DFT results

Formula & Space group & System & Functional & Remark & Result \\
\hline
B2 TiAl & - & (211) facet & r²SCAN & - & E$_{surf}$ 1.7 J m⁻² \\
hexagonal intermetallic NbBe$_2$ & P6$_3$/mmc & (20$\bar{2}$1) facet & r2SCAN+rVV10 & - & E$_{surf}$ 2.8 J m⁻² \\
PbZrO4 & I41/a & (101) surface & r²SCAN & - & E$_{surf}$ 1.1 J m⁻² \\
orthorhombic Cu$_2$ZnSiS$_4$ & Pmn2$_1$ & - & r2SCAN+rVV10 with independent particles and HSE06's gap, at long wavelengths & - & Δn(ω→0) in the IPA 0.075; n(0) (IPA) 2.50 \\
tetragonal intermetallic Nb$_7$Mo$_5$ & P4/mmm & - & r2SCAN, for the best-conducting or the mean polarisation & above a zero of ε1 at 3.38 eV that is too damped to count & energy of the first plasmon for the polarisation of highest conductivity or averaged over polarisations 11.01 eV \\
orthorhombic Cu$_2$CdSiSe$_2$S$_2$ & Pmn2$_1$ & - & HSE06 & - & atomic volume 21 Å3/atom \\
tetragonal TiGeO$_4$ & P$\bar{4}$2$_1$m & temperature: 300, mass of: Ge, mass: 47.9 & Boltzmann equation in r2SCAN, with Ge's mass set to 47.9 & - & κ$_l$,avg (300 K, BTE, r2SCAN, mass of one element modified) 8.78 W/(m·K); largest principal value of the r2SCAN BTE lattice thermal conductivity tensor at 300 K with the mass of one element artificially altered 8.82 W/(m·K); minimum over directions of the lattice thermal conductivity κ$_l$ at 300 K from r2SCAN Boltzmann transport with mass substitution on one element 8.72 W/(m·K); lattice thermal conductivity anisotropy κ$_{max}$/κ$_{min}$ at 300 K with one element's mass changed (BTE, r2SCAN) 1.01; κ$_{lat}$ (avg., isotopically pure, 300 K, r2SCAN-BTE, mass of one element modified) 8.86 W/(m·K); average frequency-normalised phonon broadening at 300 K from Boltzmann transport in r2SCAN with a modified mass for one element 3.39 % \\
cubic cadmium chromium selenide (CdCr$_4$Se$_8$) & F$\bar{4}$3m & - & r²SCAN & - & shear modulus 20 GPa; Young's modulus 53 GPa \\
Ag6ZnIn2 & Cmcm & - & r²SCAN & - & theoretical E$_{gap}$ 0.0 eV \\
orthorhombic cadmium zinc antimonide (CdZnSb$_2$) & P2$_1$2$_1$2$_1$ & (111) facet & r2SCAN+rVV10 & - & E$_{surf}$ 0.5 J m⁻² \\
orthorhombic intermetallic Y$_6$Ga$_2$Al & Immm & - & r²SCAN & - & atomic volume 27 Å3/atom \\
rhombohedral Bi$_2$As$_2$Se$_3$ & R$\bar{3}$m & - & optB86b-vdW & - & mass per unit volume 7.21 g/cm³; decomposition energy (negative if stable) 55 meV atom⁻¹; DOS at the Fermi level 0.07 per eV per atom \\